{"formula": "HfTi3CN", "sg": "Amm2, orthorhombic", "case": "neutral missing Ti atom (V_Ti) (next to 1 C and 2 N), 24-atom cell, from the pure elements", "xc": "PET-OMAD-S (machine-learned potential)", "formation energy [eV]": 3.9}
{"formula": "ordered InP0.6As0.2Sb0.2", "sg": "Cm, monoclinic", "case": "neutral In self-interstitial (In_i), 30-atom cell, from the pure elements", "xc": "PBEsol+D3(BJ)", "remark": "doubtful: it includes the strain energy of another functional's geometry", "formation energy [eV]": 1.4}
{"formula": "InGaAlAs3", "sg": "P3m1", "case": "neutral Al-on-Ga antisite, 24-atom cell, from the pure elements", "xc": "DFT (PBEsol)", "formation energy [eV]": -0.3}
{"formula": "rock-salt hafnium carbide", "sg": "Fm-3m, cubic", "case": "neutral B interstitial defect (B_i), 32-atom cell, Hf-rich", "xc": "TPSS", "remark": "doubtful: it includes the strain energy of another functional's geometry", "formation energy [eV]": 2.7}
{"formula": "ordered Si0.25Ge0.75", "sg": "P-4m2, tetragonal", "case": "neutral missing Si atom (V_Si), 32-atom cell, Si-rich", "xc": "DFT (PBEsol)", "formation energy [eV]": 2.7}
{"formula": "Ti6InAlC2", "sg": "P4/mmm", "case": "neutral In interstitial, 30-atom cell, from the pure elements", "xc": "DFT (r2SCAN)", "remark": "doubtful: it includes the strain energy of another functional's geometry", "formation energy [eV]": 5.1}
{"formula": "ordered Ta0.5Nb0.5N", "sg": "P-6m2, hexagonal", "case": "neutral missing Ta atom (V_Ta), 36-atom cell, from the pure elements", "xc": "DFT (r2SCAN)", "remark": "doubtful: it includes the strain energy of another functional's geometry", "formation energy [eV]": 3.5}
{"formula": "ordered W0.5Mo0.5O2", "sg": "P-6m2, hexagonal", "case": "neutral O self-interstitial (O_i), 24-atom cell, from the pure elements", "xc": "DFT (PBEsol)", "remark": "doubtful: it includes the strain energy of another functional's geometry", "formation energy [eV]": 2.7}